Calculated properties

Compound & Space group & System & Method & EA [eV] & expt. \\
\hline
NaCl-type LuN & - & (001) surface, 14.3 Å thick film & PBE+D3(BJ) & 3.13 & - \\
α-cristobalite SiO$_{2}$ & - & (100) surface, 10.1 Å thick film & DFT (PBEsol) & 4.55 & SiO2 (phase not stated): electron affinity 0.9 eV \\
CdSb-type ZnSb & - & (010) surface, 3.9 Å thick film & DFT (PBE) & 3.66 & - \\
monoclinic NaOH & P21/m & (010) surface, 6.8 Å film & DFT (r2SCAN) & 1.11 & - \\